First-principles data

ordered Mg<sub>0.25</sub>Zn<sub>0.75</sub>Se (P-43m), Zr at the Mg position (Zr<sub>Mg</sub>), ordered alloy by r2SCAN with HSE06 band edges (remark: less sure for a partly filled d or f shell; the host's gap may be too narrow) -> E(+2/+1) - E<sub>VBM</sub> 1.57 eV, E<sub>CBM</sub> - E(+2/+1) 1.07 eV, E(+1/0) - E<sub>VBM</sub> 2.37 eV, E<sub>CBM</sub> - E(+1/0) 0.27 eV
ordered Mg<sub>0.5</sub>Zn<sub>0.5</sub>Se (P-4m2), Sr at the Mg position (Sr<sub>Mg</sub>), ordered alloy by r2SCAN+rVV10 with HSE06 band edges + a polaron self-interaction correction (remark: the host's gap may be too narrow) -> E(+1/0) - E<sub>VBM</sub> 0.19 eV, E<sub>CBM</sub> - E(+1/0) 2.76 eV
wurtzite GaN (P63mc), In on Ga's site next to a vacancy of N, in its lowest form at each charge by DD-r2SCAN (remark: not checked against measurements) -> E(+1/0) - E<sub>VBM</sub> 3.26 eV, pressure coefficient of the (+1/0) charge transition level with respect to the valence band edge -2 meV/GPa, pressure coefficient of E<sub>C</sub> − ε(+1/0) 40 meV/GPa
ordered Hf<sub>0.5</sub>Zr<sub>0.5</sub>O<sub>2</sub> (Cmmm), Li at the Hf position (Li<sub>Hf</sub>) by DD-RSH-CAM -> E(+1/0) - E<sub>VBM</sub> 1.69 eV, E<sub>CBM</sub> - E(+1/0) 4.83 eV
bixbyite In<sub>2</sub>O<sub>3</sub> (Ia-3), F in an interstitial position (F<sub>i</sub>), N↑ − N↓ equivalent to 1 μB at q = 0 and 0 μB at q = -1 by HISS (remark: this method missed its lab check) -> E(0/−1) - E<sub>VBM</sub> 1.53 eV, E<sub>CBM</sub> - E(0/−1) 2.01 eV
zinc-blende BP (F-43m), K at the B position (K<sub>B</sub>) by r2SCAN with HSE06 band edges (remark: not converged with the cell's size) -> E(+1/0) - E<sub>VBM</sub> 0.83 eV, E<sub>CBM</sub> - E(+1/0) 1.13 eV, E(0/−1) - E<sub>VBM</sub> 1.17 eV, E<sub>CBM</sub> - E(0/−1) 0.79 eV
4H-SiC, O-Si pair (O<sub>i</sub>–Si<sub>C</sub>), at a hexagonal (h) C lattice site, total spin moment 1 μB in the -1 charge state and 0 μB in the -2 charge state by r2SCAN (remark: one charge is never the lowest (negative U); this method missed its lab check) -> E(−1/−2) - E<sub>VBM</sub> 2.00 eV, E<sub>CBM</sub> - E(−1/−2) 0.61 eV
zinc-blende AlAs (F-43m), Cr at the Al position (Cr<sub>Al</sub>), N↑ − N↓ equivalent to 3 μB at q = 0 and 4 μB at q = -1 by DD-r2SCAN -> E(0/−1) - E<sub>VBM</sub> 1.18 eV, E<sub>CBM</sub> - E(0/−1) 1.17 eV
orthorhombic YF3 (Pnma), interstitial P by r2SCAN with HSE06 band edges (remark: a lower state may be missing; an unsure finite-size correction; the host's gap may be too narrow) -> E(+5/+3) - E<sub>VBM</sub> 3.51 eV, E<sub>CBM</sub> - E(+5/+3) 6.74 eV, E(+3/+1) - E<sub>VBM</sub> 4.77 eV, E<sub>CBM</sub> - E(+3/+1) 5.48 eV
interstitial Rh in amorphous Si<sub>2</sub>N<sub>2</sub>O, lowest-energy site per supercell, averaged over supercells by r2SCAN+rVV10 on r2SCAN geometries (remark: not checked against measurements; a learned potential made the glass; the guest binds to a flaw of the glass in some cells; inside a band) -> E(+3/+2) - E<sub>VBM</sub> -1.17 eV
ordered Mg<sub>0.125</sub>Zn<sub>0.875</sub>Se (F-43m), Sb at the Mg position (Sb<sub>Mg</sub>), ordered alloy by DD-RSH-CAM -> E(0/−1) - E<sub>VBM</sub> 2.94 eV, E<sub>CBM</sub> - E(0/−1) 0.26 eV
ZnGaInO<sub>4</sub> (P2/m), Zn-N pair (Zn<sub>Ga</sub>–N<sub>O</sub>), cation-ordered model, O sublattice site surrounded by 2 Ga + 2 Zn at 1.99 Å on average, spin moment 2 μB at charge +2 and 1 μB at charge +1, higher-energy local minimum at charge +2 by DD-r2SCAN (remark: one charge is never the lowest (negative U)) -> E(+2/+1) - E<sub>VBM</sub> 1.74 eV, E<sub>CBM</sub> - E(+2/+1) 2.34 eV
sphalerite-type CdTe, Sn at the Cd position (Sn<sub>Cd</sub>) by G0W0@r2SCAN + r2SCAN+rVV10 relaxation energies (remark: spin-orbit coupling matters here, and is left out; not converged with the cell's size; not checked against measurements) -> E(+2/+1) - E<sub>VBM</sub> 0.72 eV, E(+1/0) - E<sub>VBM</sub> 1.07 eV [experiment: CdTe (F-43m): defect level above the valence band = 0.8 eV (for Sn, deep donor, Sn2+/3+ level), defect level below the conduction band = 0.85 eV (for Sn, deep donor, Cd site)]
monoclinic HfO<sub>2</sub>, Si-Si pair (Si<sub>Hf</sub>–Si<sub>Hf</sub>), N↑ − N↓ equivalent to 0 μB at q = 0 and 1 μB at q = -1 by DD-r2SCAN (remark: one charge is never the lowest (negative U)) -> E(0/−1) - E<sub>VBM</sub> 5.25 eV, E<sub>CBM</sub> - E(0/−1) 1.33 eV
ordered AlSb<sub>0.5</sub>As<sub>0.5</sub> (P-4m2), Ge at the Al position (Ge<sub>Al</sub>), ordered alloy by DD-RSH-CAM (remark: spin-orbit coupling matters here, and is left out; this method missed its lab check) -> E(+1/0) - E<sub>VBM</sub> 1.34 eV, E<sub>CBM</sub> - E(+1/0) 0.08 eV
Zn4SeS3 (P-43m), P on S's site, an ordered alloy by HSE06 (remark: the host's gap may be too narrow; not checked against measurements) -> E(0/−1) - E<sub>VBM</sub> 0.77 eV, E<sub>CBM</sub> - E(0/−1) 2.27 eV
β-Ga<sub>2</sub>O<sub>3</sub> (C2/m), Mg-Ge pair (Mg<sub>Ga</sub>–Ge<sub>Ga</sub>), minimum-energy configuration at every charge state by HSEsol (remark: not checked against measurements) -> E(+1/0) - E<sub>VBM</sub> 0.44 eV, pressure coefficient of the (+1/0) charge transition level with respect to the valence band edge -11 meV/GPa, pressure coefficient of E<sub>C</sub> − ε(+1/0) 55 meV/GPa
zeta-Nb<sub>2</sub>O<sub>5</sub>, La at the Nb position (La<sub>Nb</sub>) by DD-RSH-CAM (remark: less sure for a partly filled d or f shell) -> E(0/−2) - E<sub>VBM</sub> 2.26 eV, E<sub>CBM</sub> - E(0/−2) 2.56 eV
an extra Sn atom in amorphous Zr2Al2O7, mean over cells' lowest sites by DD-PBE0 on r2SCAN geometries (remark: not checked against measurements; a learned potential made the glass; a charge between them is left out, as it didn't stay on the guest) -> E(+2/0) - E<sub>VBM</sub> 4.34 eV
luzonite Ga<sub>0.75</sub>Al<sub>0.25</sub>As, Ca at the Al position (Ca<sub>Al</sub>), ordered alloy by DD-RSH-CAM (remark: not converged with the cell's size; this method missed its lab check) -> E(0/−1) - E<sub>VBM</sub> 0.27 eV, E<sub>CBM</sub> - E(0/−1) 1.62 eV
HfSiO<sub>4</sub> (I4<sub>1</sub>/amd), Se at the O position (Se<sub>O</sub>) by HSE06 (remark: an unsure finite-size correction; the host's gap may be too narrow) -> E(+6/+4) - E<sub>VBM</sub> 1.35 eV, E<sub>CBM</sub> - E(+6/+4) 5.90 eV
InAl3P4 (P-43m), Cu on Al's site, an ordered alloy by DD-RSH-CAM (remark: less sure for a partly filled d or f shell; this method missed its lab check) -> E(0/−1) - E<sub>VBM</sub> 0.36 eV, E<sub>CBM</sub> - E(0/−1) 2.19 eV, E(−1/−2) - E<sub>VBM</sub> 1.86 eV, E<sub>CBM</sub> - E(−1/−2) 0.69 eV
zinc-blende GaAs, Fe in an interstitial position (Fe<sub>i</sub>), minimum-energy configuration at every charge state by HSE06 -> E(+2/+1) - E<sub>VBM</sub> 0.20 eV, pressure coefficient of the (+2/+1) charge transition level with respect to the valence band edge -51 meV/GPa, pressure coefficient of E<sub>C</sub> − ε(+2/+1) 168 meV/GPa
zinc-blende InP, Ce at the In position (Ce<sub>In</sub>) by G0W0@r2SCAN + r2SCAN+rVV10 relaxation energies (remark: less sure for a partly filled d or f shell; a doubtful quasiparticle; not converged with the cell's size; not checked against measurements) -> E(+1/0) - E<sub>VBM</sub> 0.39 eV